Computed values

BiPb2Sr in P4/mmm, #123
functional: WC
density of states within about 0.2 eV of the Fermi level: 0.572 states/eV per atom

RuNb2TiN4 in Pmm2, #25
functional: mBEEF
density of states within about 0.2 eV of the Fermi level: 0.319 states/eV per atom

Sn3SiGe4 in Cm, #8, uniaxial [001] strain of -3%
functional: vdW-DF3-opt2
density of states within about 0.2 eV of the Fermi level: 0.106 states/eV per atom

ScZrCoZn in P4mm, +1.5% shear strain between [001] and [100]
functional: mBEEF
density of states within about 0.2 eV of the Fermi level: 0.699 states/eV per atom
mean Fermi velocity: 2.909 10⁵ m/s
spin polarisation near the Fermi level: -0.67 %
largest spin moment on one atom: 1.511 μB

ZrHf2CN in R3m, #160
functional: SCAN
density of states within about 0.2 eV of the Fermi level: 0.622 states/eV per atom

CaInAlGe2 in P3m1, on the lattice of SrInAlGe2
functional: GGA-PBEsol
density of states within about 0.2 eV of the Fermi level: 0.125 states/eV per atom

Au4Ti in I4/m, #87
functional: mBEEF
remark: doubtful: the average over energy may be far from the value at the Fermi level itself, and can even change the other way
density of states within about 0.2 eV of the Fermi level: 0.576 states/eV per atom

L10 PtV
functional: HSE12s
density of states within about 0.2 eV of the Fermi level: 0.454 states/eV per atom
mean Fermi velocity: 6.639 10⁵ m/s